VOCl in Pmmn, no. 59, -0.8% biaxial strain in the (001) plane by rev-vdW-DF2 → magnetic moment per atom 0.7 μ_B/atom
BiNbO₄ in Cmmm, no. 65 by GGA-PBE → E_form -2.0 eV atom⁻¹
PtSb2 in P-3m1 by PBE+D3(BJ) → N(E) within ~0.2 eV of EF 0.508 states/eV per atom, Fermi velocity averaged over the Fermi surface 9.995 10⁵ m/s
Sr2SnTiO6 in Pmm2 by r²SCAN → density 5.692 g/cm^3, average nearest-neighbour interatomic distance 2.107 Å, lattice constant a 3.997 Å, b-axis length 7.957 Å, lattice parameter c 4.016 Å, ⟨d⟩ from the Sn site to its 6 NNs 2.021 Å
ordered Mg₀.₇₅Zn₀.₂₅Se in R3̄m, no. 166, at 6 GPa by PET-OMAD-S (machine-learned potential) → V/N 18 Å³/atom
ordered W₀.₅Mo₀.₅N in P3̄m1, no. 164, -1.5% biaxial strain in the (0001) plane, other dimensions held by SevenNet-l3i5 (machine-learned potential) → strain energy per atom 10.58 meV atom⁻¹, ⟨σ∥⟩ (tension positive) -11.34 GPa
HfSi₃C₂Ge₂ in P3m1, no. 156 by rVV10 → N(E) within ~0.2 eV of EF 0.326 states/eV per atom
GaTe, freestanding sheet, +0.75% biaxial strain in its plane by HSE06 → ionization potential (IP) 5.7 eV
B₃AlP₂As₂ in R3m, no. 160 by GFN1-xTB (tight binding) (remark: without LO-TO splitting) → highest Γ-point phonon frequency 731 cm-1
ordered In₀.₅Ga₀.₅As in Cm, no. 8, +2.4% uniaxial strain along [010] by GGA-PBEsol → distance from arsenic to the furthest atom in its first coordination sphere 2.650 Å, mean transverse strain ε_trans -0.682 %
ordered Na₀.₇₅Li₀.₂₅S in P6̄m2, no. 187, -3% uniaxial strain along [0001] by GGA-PBEsol (remark: doubtful) → direction-averaged optical dielectric constant 4.507
ordered Cd₀.₇₅Hg₀.₂₅Te in P4̄3m, no. 215 by PET-OMAD-S (machine-learned potential) → V/N 34 Å³/atom
ScPbPI₂ in P6̄m2, no. 187 by r2SCAN+rVV10 → orientationally averaged effective hole mass (harmonic average) 1.061 mₑ
YSc₂InN₄ in I4/mmm, no. 139, +2.25% uniaxial strain along [100] by PET-MAD-S 1.6 (machine-learned potential) → V/N 13 Å³/atom
ordered Ga₀.₅Al₀.₅Ru in Fm3̄m, no. 225 by LDA → softest optical mode frequency at q = 0 (negative if unstable) 177.5 cm-1
ZrNbRu₂Si₂ in Pm, no. 6, +2% biaxial strain in the (010) plane by PET-OMat-S (machine-learned potential) → V/N 16 Å³/atom
Hf₂N in P4₂/mnm, no. 136, +2.4% biaxial strain in the (110) plane by r²SCAN → N(E) within ~0.2 eV of EF 0.405 states/eV per atom
NaCuO in I4/mmm, no. 139, -1% biaxial strain in the (001) plane by GGA-PBEsol → strain perpendicular to the (001) plane 0.542 %
CdZn₃SO₃ in Pm, no. 6, +0.75% biaxial strain in the (001) plane by HSE06@PBE → calculated smallest direct gap 1.496 eV
Ag₄HfS₄ in I4̄2m, no. 121 by PET-OMAD-S (machine-learned potential) → bulk modulus 55 GPa
MgTaNbO6 in P42nm, +0.75% biaxial strain in the (001) plane by MACE-MPA-0+D3(BJ) (machine-learned potential) → V/N 12 Å³/atom
As₂Se₃, freestanding sheet, on the lattice of As2S3 by PBEsol+D3 → EA 3.8 eV
V₃WO₈ in P1, no. 1, on the lattice of Hf3WO8 by HSE03 → magnetic moment per atom 0.4 μ_B/atom
KEuNi₂As₂ in P3̄m1, no. 164 by GGA-PBEsol → maximum local spin moment 6.371 Bohr magnetons